DFT results

## NbSSe, isolated sheet, two layers, turned 180°, Se over S
rSCAN results
remark: doubtful
work function: 6.05 eV